* trirutile CoO6Ta2: Boltzmann equation in r2SCAN (remark: without scattering by spins) lattice thermal conductivity anisotropy ratio κ_max/κ_min at 300 K (BTE, r2SCAN) 1.22, smallest principal value of the lattice thermal conductivity tensor at 300 K from the Boltzmann transport equation with r²SCAN 5.30 W/(m K), mean phonon thermal conductivity at 300 K calculated with the r2SCAN functional 6.1 W/(m K)
* CdMg2Se2Te in Cmc21: B3LYP (remark: without LO-TO splitting) ω_max(Γ) 277 cm-1